Calculated properties

1. Sr₄AgCu₃ (space group Pmm2), [100] axis strained uniaxially by +0.5%: r2SCAN density of states within about 0.2 eV of the Fermi energy 0.539 states/eV per atom, elastic strain energy -0.001 meV per atom, uniaxial tensile stress (negative in compression) 0.137 GPa
2. V₂MoS₄Se₂ (space group P6̄m2): LDA density of states within about 0.2 eV of the Fermi energy 0.544 states/eV per atom, spin polarisation of the electronic states near the Fermi level -31.18 %, largest on-site spin moment 0.633 Bohr magnetons
3. PdAl₃Bi₃ (space group I4mm), in the PdIn₃Bi₃ lattice: PBEsol (remark: doubtful: a control may not isolate what it is meant to, or may not be quite as described) density of states within about 0.2 eV of the Fermi energy 0.524 states/eV per atom
4. PoSe₃ (space group Im3̄m): PBEsol+SOC density of states within about 0.2 eV of the Fermi energy 0.538 states/eV per atom, mean Fermi speed 11.01 10⁵ m/s
5. HgZnSeTe (space group Pmn2₁), +1% axial strain along [100] at fixed cross-section: PBEsol density of states within about 0.2 eV of the Fermi energy 0.021 states/eV per atom, elastic strain energy 0.573 meV per atom, uniaxial tensile stress (negative in compression) 0.741 GPa
6. Ti₅Nb (space group Amm2), [001] axis strained uniaxially by -3%: mBEEF density of states within about 0.2 eV of the Fermi energy 1.320 states/eV per atom
7. AgCu2I4 (space group P-42m): HSEsol density of states within about 0.2 eV of the Fermi energy 0.589 states/eV per atom
8. Mo₅Ag₃ (space group Cmm2): HSE06 density of states within about 0.2 eV of the Fermi energy 0.548 states/eV per atom
9. PtCd₂Ag₂ (space group Cm): PBEsol density of states within about 0.2 eV of the Fermi energy 0.314 states/eV per atom
10. GdRhGa (space group P6̄2m): LDA+U+SOC density of states within about 0.2 eV of the Fermi energy 0.644 states/eV per atom, largest on-site spin moment 6.886 Bohr magnetons, maximum absolute m_orb over all atomic sites 0.010 Bohr magnetons
11. Zr₂GaSe₄ (space group P2/m): r2SCAN density of states within about 0.2 eV of the Fermi energy 0.370 states/eV per atom
12. indium bismuthide (InBi) (space group Fm3̄m): LDA density of states within about 0.2 eV of the Fermi energy 0.659 states/eV per atom, mean Fermi speed 10.90 10⁵ m/s
13. HfZrN2 (space group P-6m2): r2SCAN density of states within about 0.2 eV of the Fermi energy 0.259 states/eV per atom
14. BaAu₂ (space group P6/mmm): HSE06 density of states within about 0.2 eV of the Fermi energy 0.262 states/eV per atom, mean Fermi speed 8.315 10⁵ m/s
15. TaPt₆Sn (space group P4/mmm): r2SCAN density of states within about 0.2 eV of the Fermi energy 0.482 states/eV per atom, Hill shear modulus 71.19 GPa, isotropic Young's modulus in the Voigt–Reuss–Hill (VRH) scheme 194.1 GPa, second-order elastic constant C11 343.3 GPa, second-order elastic constant C12 193.0 GPa, second-order elastic constant C13 185.1 GPa
16. CdSnS (space group Cmcm), at 1 GPa: LDA density of states within about 0.2 eV of the Fermi energy 0.264 states/eV per atom
17. Ni8AgAu (space group P2/m): HSE06 density of states within about 0.2 eV of the Fermi energy 0.230 states/eV per atom, spin polarisation of the electronic states near the Fermi level -15.99 %, largest on-site spin moment 1.123 Bohr magnetons
18. WPt₄ (space group I4/m), +1.2% (110) biaxial strain: OFR2 density of states within about 0.2 eV of the Fermi energy 0.868 states/eV per atom
19. Cd₂Pb (space group Fm3̄m): LDA density of states within about 0.2 eV of the Fermi energy 0.314 states/eV per atom, mean Fermi speed 10.03 10⁵ m/s, second-order elastic constant C11 40.88 GPa, second-order elastic constant C12 47.14 GPa, second-order elastic constant C44 -3.59 GPa
20. Hf₂TaMn₃ (space group R3̄m): optB86b-vdW density of states within about 0.2 eV of the Fermi energy 0.922 states/eV per atom, spin polarisation of the electronic states near the Fermi level 32.91 %, largest on-site spin moment 0.828 Bohr magnetons
21. Sc₄IrAg₂Zn (space group R3̄m), pressure: 4 GPa: r²SCAN+SOC density of states within about 0.2 eV of the Fermi energy 0.623 states/eV per atom
22. β-plutonium sesquioxide: r²SCAN+SOC (remark: doubtful) density of states within about 0.2 eV of the Fermi energy 0.979 states/eV per atom
23. C15 CaPd₂: r2SCAN density of states within about 0.2 eV of the Fermi energy 0.505 states/eV per atom
24. Ru3Ir2Ni2 (space group R-3m): r2SCAN density of states within about 0.2 eV of the Fermi energy 1.209 states/eV per atom